First-principles data

Formula	Space group	Functional	Remark	e31 coefficient [C/m²]	e32 coefficient [C/m²]	e33 coefficient [C/m²]	e35 coefficient [C/m²]
Na3B3O4(OH)4	Cc, monoclinic	DFT-r2SCAN	signs depend on the cell's orientation	-0.21	0.46	-0.16	-0.11